{"formula": "LaScTa2O8", "sg": "#5", "xc": "HSE06", "crystallographic density D_x [g/cc]": 7.508, "nearest-neighbor distance averaged over all atoms [Å]": 1.966, "length of lattice vector a [Å]": 6.959, "unit cell dimension b [Å]": 11.03, "c-axis lattice parameter [Å]": 5.015, "lattice angle β of the conventional cell [deg]": 129.2}
{"formula": "Sc3RuAl3Sn2", "sg": "#189", "xc": "LDA", "electronic density of states near the Fermi level (within about 0.2 eV) [states/eV per atom]": 0.349}
{"formula": "VCr3B2", "sg": "#42", "case": "+1.6% uniaxial deformation along [001]", "xc": "HISS", "theoretical electronic band gap [eV]": 0.00}
{"formula": "Zr2Pd2Ag2InAl", "sg": "P-4m2", "xc": "PBEsol", "electronic density of states near the Fermi level (within about 0.2 eV) [states/eV per atom]": 0.415, "modulus of rigidity (Hill average) [GPa]": 31.23, "aggregate Young's modulus Y (VRH) [GPa]": 87.31, "single-crystal elastic constant C11 [GPa]": 209.1, "single-crystal elastic constant C12 [GPa]": 80.98, "single-crystal elastic constant C13 [GPa]": 137.2}
{"formula": "Ag", "case": "+1.5% biaxial (110) strain at constant perpendicular cell length", "xc": "r²SCAN+D4", "theoretical electronic band gap [eV]": 0.00, "lab value": "unstrained Ag (Fm-3m): band gap = 0 eV (a metal, no gap)"}
{"formula": "NbCr2C2", "sg": "#166", "case": "-0.75% uniaxial deformation along [1-100]", "xc": "PBEsol", "volume per atom [Å³/atom]": 10.3}
{"formula": "beta-Si3N4", "case": "under uniaxial strain of +2% in the [0001] direction, other dimensions fixed", "xc": "PET-OMat-S (machine-learned potential)", "strain energy E_s [meV per atom]": 6.495, "σ_uniaxial (tensile > 0) [GPa]": 9.590}
{"formula": "Hg2Zn3SeTe4", "sg": "R3m", "xc": "r²SCAN", "lowest zone-center optical phonon frequency (negative if imaginary) [cm^-1]": 19.22, "mean κ_lat (T = 300 K) [W/(m·K)]": 1.207, "κ_L perpendicular to c at 300 K [W/(m·K)]": 1.554, "mean phonon thermal conductivity κ_ph at 300 K, excluding phonon-isotope scattering [W/(m·K)]": 1.228}
{"formula": "SrPdO3", "sg": "C2/m", "xc": "LMBJ", "theoretical electronic band gap [eV]": 2.65}
{"formula": "ordered Rb0.5K0.5LiSe", "sg": "#99", "xc": "r²SCAN", "volume per atom [Å³/atom]": 25.6}
{"formula": "ordered LiMg0.5Zn0.5H3", "sg": "#146", "xc": "r²SCAN", "remark": "without LO-TO splitting", "highest phonon wavenumber at q = 0 (without LO–TO splitting) [cm^-1]": 1471}
{"formula": "AgH4MoNO4", "sg": "#82", "xc": "HSE06+D3", "volume per atom [Å³/atom]": 13.6}
{"formula": "Co7Al", "sg": "#225", "case": "+1.5% uniaxial deformation along [001]", "xc": "MEAM (force field)", "remark": "without LO-TO splitting", "highest phonon wavenumber at q = 0 (without LO–TO splitting) [cm^-1]": 312}
{"formula": "HfPd2O6", "sg": "P-31m", "xc": "r²SCAN", "hole effective mass m_h* harmonically averaged over directions [m_e]": 1.389}
{"formula": "AgHSe", "sg": "Aem2", "case": "+3% biaxial strain in the (100) plane", "xc": "rVV10", "theoretical electronic band gap [eV]": 1.17}
{"formula": "MgHg2Te3", "sg": "Cmc21", "xc": "PBEsol", "hole effective mass m_h* harmonically averaged over directions [m_e]": 0.109, "modulus of rigidity (Hill average) [GPa]": 12.46, "aggregate Young's modulus Y (VRH) [GPa]": 33.82, "isotropic Poisson ratio (VRH)": 0.357, "longitudinal wave velocity of the polycrystalline aggregate [km s⁻¹]": 2.920}